hexagonal LaAuGe (space group P6₃/mmc) | HSE | computed band gap 0.00 eV
tetragonal Mg₆CuZn(100) slab (space group I4/mmm), film thickness 4.4 Å | HISS | computed band gap 0.00 eV
monoclinic Ca₂IrGaO₆ (space group C2/m) | r²SCAN | computed band gap 0.00 eV
orthorhombic Ga₅As₃Se₃ (space group Pmm2) | mTASK | computed band gap 1.70 eV; vs observed: Ga2.5As1.5Se1.5 (alloy, sphalerite, F-43m): band gap = 1.6 eV (conductivity and Hall vs temperature)
HfZr2S6 (space group P-31m) | HSE06+D3(BJ) | computed band gap 1.71 eV
tetragonal SrMnSi(100) slab (space group P4/nmm), film thickness 7.9 Å | r²SCAN | computed band gap 0.00 eV
NbPd2 (space group Fmmm) | HSE | computed band gap 0.00 eV
iron(II) pyrophosphate, slab model of the (010) surface, ≈12-Å-thick layer | HISS | computed band gap 4.88 eV
tetragonal CaIrCoSi₂(100) slab (space group I-4m2), film thickness 4.0 Å | optB88-vdW | computed band gap 0.00 eV
tetragonal Zr₈Bi(001) slab (space group I4/mmm), film thickness 4.2 Å | HSE | computed band gap 0.00 eV
scandium nickel borocarbide, slab model of the (100) surface, thickness: approx. 8 Å, indexing: ordered cell, substitution: Co for outermost Ni | HSE | computed band gap 0.00 eV
Sc4SnGeN (space group Cmcm) | HSE | computed band gap 0.00 eV
Cu2CrS4 (space group I-42m), sheet, 3 layers | HSE | computed band gap 1.19 eV
tetragonal CaNi₂In₂(100) slab (space group I4/mmm), film thickness 4.3 Å | r²SCAN | computed band gap 0.00 eV
Hf2ZrNbN4 (space group I-4m2), (100) surface, 6.7 Å film | r²SCAN | computed band gap 0.00 eV
tetragonal RuRh₃ (space group P4/mmm) | GGA-PBEsol | computed band gap 0.00 eV